When B–C–N glass (26 at.% B, 48 at.% C and 26 at.% N, ρ = 3.254 g/cm³) is calculated with r2SCAN+rVV10 (remark: a learned potential made the glass), the E-modulus is 650.265 GPa, the mean number of nearest neighbours is 3.717, the bond length averaged over all bonds is 1.522 Å, the energy of formation from the elements is 0.060 eV per atom and the mean normal stress (positive in compression) is 23.099 GPa.
We ran HSE06 on P at the Al position in AlN glass (atomic ratio Al:N = 50:50) (mean over sites) (remark: this method failed its lab check in oxides; a learned potential made the glass) and found that its ε(+2/+1) − E$_v$ is 2.19 eV, its E$_c$ − ε(+2/+1) is 1.33 eV, its ε(+1/0) − E$_v$ is 1.32 eV, its E$_c$ − ε(+1/0) is 2.20 eV, its ε(+2/0) − E$_v$ is 1.75 eV and its E$_c$ − ε(+2/0) is 1.76 eV.
We ran r2SCAN+rVV10 on Al-Si-O-N glass (cation ratio Al:Si = 85:15, N/(N+O) = 0.5) (remark: a learned potential made the glass) and found that its 300 K min. thermal conductivity (Cahill-Pohl) is 1.5 W/mK, its Cahill–Pohl κ$_{min}$ in the high-temperature limit is 2.1 W/mK, its compressional wave velocity is 8.49 km/s and its shear wave velocity is 4.91 km/s.
When amorphous Ta48Hf26La15Nb11 oxide is calculated with r2SCAN+rVV10 (remark: a learned potential made the glass), the volumetric mass density is 7.60 g/cm³.
When Cl at the O position in ZrO glass (atomic ratio Zr:O = 33.3:66.7) (mean over sites) is calculated with r2SCAN (remark: the same calculation in HSE06 failed its lab check; a learned potential made the glass), the ε(+1/0) − E$_v$ is 3.61 eV, the ε(0/-1) − E$_v$ is 3.76 eV and the ε(+1/-1) − E$_v$ is 3.69 eV.
When Si$_3$N glass (ρ = 2.448 g/cm³) is calculated with r2SCAN+rVV10 (remark: a learned potential made the glass), the E-modulus is 140.778 GPa, the mean number of nearest neighbours is 3.727, the bond length averaged over all bonds is 2.122 Å, the energy of formation from the elements is -0.269 eV per atom and the mean normal stress (positive in compression) is -1.869 GPa.
We ran r2SCAN+rVV10 on Ge–Si–S glass (39 at.% Ge, 11 at.% Si and 50 at.% S) (remark: a learned potential made the glass) and found that its volumetric mass density is 3.22 g/cm³.
When amorphous Al53B47 oxynitride with 15% N is calculated with r2SCAN+rVV10 (remark: a learned potential made the glass), the high-frequency dielectric constant is 2.72 and the ε$_{static}$ is 6.46.
We ran HSE06 on C at the O position in AlHfO glass (atomic ratio Al:Hf:O = 25:12.5:62.5) (mean over sites) (remark: this method failed its lab check; a learned potential made the glass) and found that its ε(-1/-2) − E$_v$ is 3.71 eV, its E$_c$ − ε(-1/-2) is 2.02 eV, its ε(+2/0) − E$_v$ is 2.92 eV, its E$_c$ − ε(+2/0) is 2.81 eV, its ε(0/-2) − E$_v$ is 3.64 eV and its E$_c$ − ε(0/-2) is 2.09 eV.
When As–Te–S glass (20 at.% As, 53 at.% Te and 27 at.% S) is calculated with r2SCAN+rVV10 (remark: a learned potential made the glass; this method failed its lab check; its conductivities tend to be low), the κ at room temperature in the Allen-Feldman model is 0.139 W/mK and the 300 K thermal diffusivity is 0.111 mm²/s.
When TiAlHfO$_x$ glass (Ti:Al:Hf = 42:29:29) is calculated with r2SCAN+rVV10 (remark: a learned potential made the glass; this method failed its lab check; its conductivities tend to be low), the Allen–Feldman κ at 600 K is 1.22 W/mK.
We ran r2SCAN+rVV10 on hafnium barium oxide glass (Ba/(Hf+Ba) = 0.15) (remark: a learned potential made the glass) and found that its ⟨Z*⟩ of Ba is 2.84 e, its ⟨Z*⟩ of Hf is 4.86 e and its ⟨Z*⟩ of O is -2.46 e.
We ran r2SCAN with HSE06's shift on InSnWO$_x$ glass (In:Sn:W = 45:40:15) (remark: a learned potential made the glass) and found that its calculated Tauc optical gap is 3.054 eV and its refractive index at 633 nm is 2.071.
We ran r2SCAN+rVV10 on silicon lithium oxide glass (Li/(Si+Li) = 0.21) (remark: a learned potential made the glass; this method failed its lab check; its conductivities tend to be low) and found that its Allen–Feldman κ at 100 K is 0.457 W/mK, its Allen–Feldman κ at 150 K is 0.648 W/mK, its Allen–Feldman κ at 200 K is 0.784 W/mK, its Allen–Feldman κ at 250 K is 0.882 W/mK, its Allen–Feldman κ at 400 K is 1.06 W/mK and its Allen–Feldman κ at 500 K is 1.12 W/mK.
When ZnGeGaO$_x$ glass (Zn:Ge:Ga = 65:25:10) is calculated with r2SCAN+rVV10 (remark: a learned potential made the glass; this method failed its lab check; its conductivities tend to be low), the Allen–Feldman κ at 600 K is 0.795 W/mK.
We ran r2SCAN+rVV10 on TaNbAlO$_x$ glass (Ta:Nb:Al = 68:18:14) (remark: a learned potential made the glass) and found that its c$_v$ (harmonic, 100 K) is 0.140 J/g·K, its c$_v$ (harmonic, 150 K) is 0.209 J/g·K, its c$_v$ (harmonic, 200 K) is 0.263 J/g·K, its c$_v$ (harmonic, 250 K) is 0.304 J/g·K, its c$_v$ (harmonic, 300 K) is 0.336 J/g·K and its c$_v$ (harmonic, 400 K) is 0.378 J/g·K.